CuO in I4/m, no. 87, copper-site aluminum, 1/16 substitution by HSE06 hybrid DFT => density of states within about 0.4 eV of the Fermi energy 0.354 states/eV per atom
CaMnCl6, neutral Cl vacancy in a sheet, 32-atom cell by HISS => conduction band minimum below the vacuum level 6.39 eV
Ge2Ni6Si in P-62m, no. 189, (10-10) slab, film thickness 16.7 Å by HSE06 hybrid DFT => vacuum work function 4.87 eV
CoMnRuSn in F-43m, no. 216, (110) slab, film thickness 4.3 Å by GGA-PBEsol => vacuum work function 4.53 eV
YAg8 in I4/mmm, (101) surface, 7.6 Å film by rev-vdW-DF2 (remark: doubtful) => density of states within about 0.2 eV of the Fermi energy 0.517 states/eV per atom
As3InRh4Sr2 in C222, no. 21, rhodium-site gold (site 2 of 3), 1/12 substitution by optB88-vdW => density of states within about 0.4 eV of the Fermi energy 0.634 states/eV per atom
ordered ZrS1.5Se0.5 in C2/m, no. 12, 2D sheet, 2 layers thick by r²SCAN+rVV10 => cleavage energy Ecl 0.28 J/m²
Pb2Sn8Se5Te5 in P1 by GGA-PBEsol => cell length a 4.345 Å, unit-cell parameter b 8.729 Å, lattice constant c 15.63 Å